Computed values

| formula | space group | system | theory | remark | defect formation energy [eV] |
|---|---|---|---|---|---|
| tetragonal TaNb4Cu4Si4 | I4/m | neutral Si monovacancy (V_Si), 26-atom cell, from the pure elements | PET-OMat-S (machine-learned potential) | - | 3.13 |
| monoclinic Au7Ag5 | C2/m | neutral Ag monovacancy (V_Ag) (next to 2 Ag and 10 Au), 36-atom cell, Au-rich | r2SCAN-L | doubtful: it includes the strain energy of another functional's geometry | 0.38 |